First-principles data

[transition-state theory on HSE06-D3(BJ)//r2SCAN+rVV10] (001)-(2×1) surface of Si, clean away from the reaction site, reaction AsH2* → AsH* + H* (decomposition of an adsorbed fragment; the group's H moves to a surface Si atom that is bonded to its site, and its As atom bonds to a surface Si atom that is bonded to its site) at neighbouring atoms of two dimers in one row (Si-AsH2 and Si-H), lateral cell area of 2.36 nm² (remark: r2SCAN+rVV10 missed its lab check on barriers; a state with two lone dangling bonds may have a lower, spin-polarized form; the reference surface isn't in its lowest form): log10 of k in 1/s for the activated step at a temperature of 400 °C = 8.9, log10 of k in 1/s for the activated step at a temperature of 600 °C = 9.7, log10 of k in 1/s for the activated step at a temperature of 800 °C = 10.2, log10 of k in 1/s for the activated step at a temperature of 1000 °C = 10.5
[transition-state theory on r2SCAN+rVV10] α-cristobalite SiO2(101) with 4.9 single silanols per nm², reaction O-Hf(C5H5)(NMe2)2* + H → O-Hf(C5H5)(NMe2)* + HNMe2 (ligand's removal by a hydrogen atom; following O-H* + HfCp(NMe2)3 → O-Hf(C5H5)(NMe2)2* + HNMe2; the grafted Hf is bonded to one O of the surface), 1.63 nm² cell (remark: not checked against measurements; the surface has already gained unpaired spins): log k (base 10, s⁻¹) referenced to the adsorbed state, T = 100 °C = 9.5, log k (base 10, s⁻¹) referenced to the adsorbed state, T = 200 °C = 10.3, log k (base 10, s⁻¹) referenced to the adsorbed state, T = 300 °C = 10.8, log k (base 10, s⁻¹) referenced to the adsorbed state, T = 400 °C = 11.1
[transition-state theory on r2SCAN+rVV10] (001)-(2×1) surface of Si, clean away from the reaction site, reaction SiH2* → SiH* + H* (decomposition of an adsorbed fragment; the group's H moves to a surface Si atom that is two bonds from its site) bridging the two atoms of one dimer (Si and Ge), lateral cell area of 2.36 nm² (remark: this method missed its lab check on barriers; the path was followed in a higher electronic state): log10 of k in 1/s for the activated step at a temperature of 400 °C = 5.7, log10 of k in 1/s for the activated step at a temperature of 600 °C = 7.4, log10 of k in 1/s for the activated step at a temperature of 800 °C = 8.5, log10 of k in 1/s for the activated step at a temperature of 1000 °C = 9.2